DFT results

La6In2CN (Fm-3m) / PBEsol / mean atomic volume 27 Å^3/atom
SrAuAs (P-6m2), Au-site Zn (Zn(Au)) (site 2 of 2), substitution level 1/12 / PBEsol / DOS near EF (about ±0.4 eV) 0.224 states/eV per atom
Cs2IrPdO6 (P-3m1), neutral interstitial Cs (Cs(i)), 30-atom supercell / HLE17 (remark: not the ground state) / net spin magnetisation per cell 8 Bohr magnetons / maximum local spin moment 1.359 Bohr magnetons
MnBiVO5 (P1), Mn-site Cu (Cu(Mn)), substitution level 1/4 / HSE06 / ΔE_sub 3.0 eV
TiMo2VS8 (P3m1), Se substituting for S (site 2 of 8), 1 in 24 / LDA / DOS near EF (about ±0.4 eV) 0.318 states/eV per atom / net spin magnetisation per cell 0.000 Bohr magnetons / maximum local spin moment 0.000 Bohr magnetons
CsLiTeCl6(11-20) (P312), 6.6 Å thin film / WC / CBM depth below vacuum 5.0 eV
PbGe3SSe3 (Cm) / PBEsol / mean Se–neighbor distance (6 nearest neighbors) 2.878 angstrom
NaAg2AsO4 (I-42m) / r2SCAN / electron effective mass m* 0.33 mₑ
LaPd2SbP(1 0 0) (P4/nmm), 4.5 Å thin film / HSE06 / theoretical Eg 0.0 eV
YB2C2(1 0 1) (I4/mcm), 8.5 Å thin film / HSE06 / vacuum work function 3.1 eV
Y2Sc3In2N7 (I4mm) / PET-MAD-S 1.6 (machine-learned potential) / c44 130.6 GPa / Poisson's ratio νH in the Hill approximation 0.206
Mo2STe3 (Pmn21), sheet, 1 layer / rev-vdW-DF2 / harmonic mean of the directional hole effective masses 1.273 mₑ